Relaxed structures from a DFT study of Ga on Al's site next to Mg on Al's site in Al2O3 (R-3c)

They can include metastable forms, forms that only their symmetry keeps from distorting, and reference structures, such as a clean host or a free molecule. Many lattices were held, and may come from another functional. Learned potentials proposed many of the starting structures, and made any amorphous part.

A supercell with the defect (74 Al, 1 Ga, 1 Mg and 114 O atoms, net moment 1 μB), relaxed in HSE06:
190
Lattice="4.7596 10.9917 -4.3321 7.1393 -9.6178 -4.3321 -11.8989 -1.374 -4.3321" pbc="T T T"
Al -0.004 0.005 -11.071
Al -0.007 -2.75 -10.578
Al -2.38 1.378 -10.582
Al 2.375 1.374 -10.588
O 1.649 -2.858 -9.752
O 4.032 -1.267 -9.757
O -3.106 -5.377 -9.737
O -0.92 -4.121 -9.736
O -3.109 -2.859 -9.744
O -0.729 -1.263 -9.745
O -3.302 0.001 -9.744
O 1.456 -0.003 -9.749
O 6.213 -0.001 -9.749
O -0.73 1.258 -9.742
O 4.027 1.258 -9.746
O -3.111 2.861 -9.741
O 1.649 2.857 -9.74
O -0.926 4.123 -9.734
O -3.115 5.387 -9.742
Al -4.766 -5.49 -8.893
Al -0.002 -5.499 -8.904
Al -2.383 -1.377 -8.907
Al 2.382 -1.376 -8.916
Al 7.129 -1.38 -8.906
Al -4.757 2.747 -8.905
Al -0.003 2.746 -8.907
Al 4.756 2.744 -8.911
Al -2.379 6.868 -8.905
Al -4.765 -8.226 -8.444
Al -2.382 -4.126 -8.421
Al 2.372 -4.121 -8.422
Al -4.755 0.003 -8.424
Al -0.004 -0.006 -8.427
Al 4.766 -0.003 -8.433
Al 9.501 -0.021 -8.404
Al -2.381 4.122 -8.42
Al 2.378 4.123 -8.422
Al -4.752 8.239 -8.418
O -3.839 -9.618 -7.576
O -6.42 -8.36 -7.558
O -1.636 -8.358 -7.559
O -4.035 -6.752 -7.561
O 0.726 -6.757 -7.577
O -6.226 -5.477 -7.55
O -1.46 -5.498 -7.574
O 3.267 -5.475 -7.574
O -4.031 -4.23 -7.576
O 0.721 -4.233 -7.582
O 5.492 -4.232 -7.578
O -6.408 -2.638 -7.583
O -1.655 -2.636 -7.581
O 3.11 -2.637 -7.585
O 7.87 -2.625 -7.581
O -3.839 -1.374 -7.581
O 0.921 -1.381 -7.591
O 5.68 -1.376 -7.584
O 10.44 -1.387 -7.562
O -6.405 -0.113 -7.584
O -1.651 -0.112 -7.576
O 3.117 -0.122 -7.604
O 7.859 -0.111 -7.579
O -4.031 1.483 -7.587
O 0.726 1.483 -7.583
O 5.488 1.487 -7.586
O 10.235 1.468 -7.569
O -6.207 2.745 -7.583
O -1.458 2.744 -7.578
O 3.291 2.742 -7.572
O 8.051 2.748 -7.578
O -4.032 4.012 -7.583
O 0.731 4.003 -7.571
O 5.481 4.011 -7.579
O -6.402 5.609 -7.583
O -1.65 5.606 -7.579
O 3.11 5.61 -7.584
O -3.838 6.867 -7.583
O 0.921 6.871 -7.588
O -6.414 8.14 -7.596
O -1.654 8.13 -7.585
O -4.033 9.727 -7.585
Al 2.377 1.341 -6.779
Al -7.142 -6.868 -6.737
Al -2.385 -6.871 -6.736
Al 2.379 -6.863 -6.739
Al -4.758 -2.751 -6.739
Al -0.004 -2.753 -6.75
Al 4.765 -2.757 -6.739
Al 9.52 -2.762 -6.731
Al -7.131 1.378 -6.73
Al -2.39 1.374 -6.739
Al 7.137 1.374 -6.738
Al -4.755 5.493 -6.734
Al 0.003 5.497 -6.733
Al 4.755 5.499 -6.736
Al -2.383 9.614 -6.743
Al 2.371 -9.613 -6.257
Al -4.763 -5.498 -6.252
Al -0.006 -5.499 -6.256
Al -7.13 -1.368 -6.256
Al -2.387 -1.376 -6.264
Al 2.391 -1.394 -6.275
Al 7.145 -1.38 -6.261
Al -4.761 2.75 -6.261
Al -0.013 2.752 -6.261
Al 4.766 2.755 -6.268
Al -2.379 6.863 -6.257
Al 2.379 6.871 -6.261
Al 7.138 6.875 -6.258
Al 4.764 -5.505 -6.249
Al -9.532 2.74 -6.248
O 1.679 0.095 -5.466
O 4.029 -9.737 -5.417
O 1.642 -8.132 -5.414
O -0.927 -6.871 -5.407
O 3.816 -6.869 -5.404
O -3.112 -5.609 -5.407
O 1.637 -5.605 -5.405
O -5.488 -4.007 -5.411
O -0.733 -4.011 -5.415
O 4.023 -4.006 -5.413
O 1.454 -2.75 -5.417
O -8.062 -2.745 -5.419
O -3.302 -2.747 -5.416
O 6.217 -2.74 -5.409
O -10.208 -1.451 -5.446
O -5.486 -1.486 -5.417
O -0.731 -1.497 -5.426
O 4.036 -1.49 -5.42
O -7.856 0.112 -5.411
O -3.107 0.11 -5.413
O 6.422 0.109 -5.419
O -10.401 1.386 -5.363
O -5.678 1.375 -5.415
O -0.909 1.37 -5.407
O 3.869 1.359 -5.439
O -7.863 2.635 -5.412
O -3.118 2.631 -5.438
O 1.643 2.623 -5.388
O 6.41 2.636 -5.418
O -5.494 4.235 -5.42
O -0.727 4.231 -5.411
O 4.027 4.227 -5.416
O -3.305 5.493 -5.415
O 1.464 5.506 -5.437
O 6.216 5.497 -5.415
O 4.031 6.747 -5.415
O -0.732 6.755 -5.416
O 1.628 8.345 -5.419
O 6.401 8.373 -5.42
O 3.779 9.519 -5.38
O 6.367 -8.128 -5.348
O 6.361 -5.561 -5.338
Al -2.386 -4.124 -4.575
Al 2.379 -4.123 -4.575
Al -9.505 0.031 -4.557
Al -4.763 0 -4.573
Al 0.013 -0.034 -4.622
Al 4.795 -0.027 -4.579
Al -2.392 4.111 -4.56
Al 4.731 -8.242 -4.549
Al 2.383 4.16 -4.547
Al 4.763 8.204 -4.546
Al 2.518 1.379 -4.161
Al 2.371 -6.864 -4.092
Al -4.765 -2.752 -4.095
Al -0.005 -2.757 -4.102
Al 4.759 -2.757 -4.091
Al -7.135 1.378 -4.086
Al -2.396 1.383 -4.086
Al 0.006 5.499 -4.087
Al 4.772 5.487 -4.088
O 0.825 1.297 -3.459
O -1.651 -2.854 -3.252
O -4.041 -1.265 -3.254
O 0.752 -1.23 -3.278
O -1.455 -0.003 -3.26
O 3.32 -0.001 -3.264
O -1.766 2.875 -3.279
O 3.138 2.857 -3.259
O 1.004 4.214 -3.279
O 3.101 -5.379 -3.245
O 0.917 -4.112 -3.244
O 3.105 -2.855 -3.249
O -6.222 -0.004 -3.249
O -4.047 1.255 -3.249
O 3.15 5.399 -3.239
Al -2.413 -1.387 -2.412
Al 2.394 -1.367 -2.416
Mg -0.023 2.806 -2.422
Ga -0.077 -0.047 -1.777
